Computed values

SiO$_2$ on Si$_{0.75}$Ge$_{0.25}$(001) with the in-plane lattice parameter of the Si$_{0.75}$Ge$_{0.25}$ fixed to that of Si, Si dangling bond (backed by two Si and one Ge, a centre of the Pb family) near the interface, 0.9 Å into the Si0.75Ge0.25 from interface 1, total charge +1, reaction: Si-H + H on an anion → bare Si + H2
functional: HISS
remark: one path at one site in one model; an end point may not be fully relaxed; the same calculation in HSE06 missed its lab check
E$_a$,rev: 0.12 eV

GeAsSe (space group Pnna), substitutional Sb impurity at the Se site
functional: HSE
remark: not checked against measurements
ZPL for capture of a valence-band hole (initial charge state -1): 1.43 eV
structural relaxation energy after a defect of charge -1 captures a hole: 0.15 eV
average phonon energy ⟨ħω⟩ for hole trapping at a defect of charge -1: 25 meV
Huang–Rhys factor S (lower bound, hole capture, q = -1): 6.0
classical barrier ΔE$_b$ for non-radiative hole capture in the -1 charge state: 2.80 eV
luminescence band maximum for radiative capture of a hole by the defect with charge -1: 1.28 eV

otherwise H-covered Si(001)-2×1, band of the antisymmetric deformation of SiH3 bonded to Si (2 modes per cell) at the reacting site after the step Si2H6(g) → Si2H5* + H* (at the two atoms of one dimer (bare Si and bare Ge)), 2.4 nm² cell
functional: GGA-PBEsol
remark: not checked against measurements; the product may have lower forms
IR intensity per cell from the dynamic dipole normal to the surface: 33 km/mol

amorphous Al$_2$O$_3$ bearing 7.2 OH per nm², with adsorbed Mo(C$_6$H$_6$)$_2$, molecularly adsorbed at 0.90 per nm²
functional: r²SCAN+rVV10
remark: one small patch, and a learned potential made the glass; the surface is metastable, as it has a lower form
total Bader charge summed over the adsorbate atoms, net of nuclear charge: 0.03 e
adsorbate-induced shift of the vacuum level: -0.21 eV

wurtzite-structure GaN containing 25 at.% magnesium and 25 at.% hafnium relative to total cations, relaxed lattice parameters and positions (zero stress), one Ga$_{24}$Mg$_{12}$Hf$_{12}$N$_{48}$ SQS, no configurational averaging
functional: DFT-LDA
remark: the same calculation in HSE06 missed its lab check
theoretical energy gap (counting any defect levels): 1.85 eV

1 ML H(fcc)/Ru(0001), reaction MoO2Cl2 → MoO2Cl* + Cl*, slab cell with a surface area of 1.01 nm²
functional: r²SCAN+rVV10
transition-state Bader charge of the reacting Ru atom: 0.30 e
transition-state Bader charge of the reacting Mo atom: 2.26 e
transition-state Bader charge of the reacting Cl atom: -0.48 e

TiN(100) (clean surface), reaction [C4H9S]* + MoF6 → F* + [C4H9S]MoF5 at a full inhibitor layer of butanethiol (bound by BuSH → C4H9S* + ½ H2; 5.6 per nm²), less one molecule per cell,, slab cell with a surface area of 1.78 nm²
functional: rev-vdW-DF2//r²SCAN+rVV10
remark: not checked against measurements; the reference layer relaxed to a lower form
reaction energy from the separated reactants to the separated products: 0.22 eV

tetragonal (P42/nmc) HfO2 with Y on 12.5% of the cation sites and compensating vacancies on 3.12% of the O sites, with the dopants clustered on neighbouring sites, supercell of Hf$_{28}$Y$_4$O$_{62}$, σ$_{ij}$ = 0 for all components
functional: r²SCAN+rVV10
remark: not checked against measurements; the cell is held, and may deform if free
mean electronic dielectric constant: 4.64